Computed values

According to HISS + transition-state theory with r2SCAN prefactors, O-site H (H_O) in an amorphous InGaZnO4 model cooled at 3 K/ps (mean across sites) (remark: a learned potential made the glass; not checked against measurements; in r2SCAN it would probably ionise first at some sites) has a log10(rate/s⁻¹) at T = 100 °C, hydroxyl formation from H bound to metal, lowest-barrier hop, defect charge +1 of -6.5, a log10(rate/s⁻¹) at T = 250 °C, hydroxyl formation from H bound to metal, lowest-barrier hop, defect charge +1 of -0.8 and a log10(rate/s⁻¹) at T = 400 °C, hydroxyl formation from H bound to metal, lowest-barrier hop, defect charge +1 of 2.4.